compound, system, theory, remark, "dTS(Cl-H), breaking bond [Å]", net atomic Bader charges summed over the adsorbate in the transition state [e], ZPE correction to the forward barrier [eV]
HCl(a) → Cl(a) + H(a) step on a tetragonal WSi2(112) slab with Si termination and a pre-existing N adlayer of 7.2 atoms per nm², 1.24 nm² cell, rev-vdW-DF2, the saddle has no imaginary mode on a rigid slab; the surface itself rearranges, 1.38, -0.12, -0.05